Computed values

r²SCAN+D3(BJ) gives SiS2 in Pna21 a calculated direct band gap of 3.632 eV. DD-RSH-CAM predicts that SnSiO4 in Cmmm (+2% biaxial strain in the (010) plane) has a calculated direct band gap of 4.907 eV. HISS gives BaAg2SnS4 in I222 a calculated direct band gap of 2.625 eV. HSE06+D3(BJ) predicts that BiSbS3 in Pmn2_1 (on the lattice of BiSbSe3) has a calculated direct band gap of 1.961 eV. PBEsol+D3 gives CsSiO6I in P312 a calculated direct band gap of 2.469 eV. HSE06 predicts that Zn3SnS4 in I-42m has a calculated direct band gap of 2.374 eV. r²SCAN+D3(BJ) predicts that Al6WO12 in R-3 has a calculated direct band gap of 3.674 eV. LDA gives Al3P2Sb in I-4m2 (-1% biaxial strain in the (001) plane) a calculated direct band gap of 1.134 eV.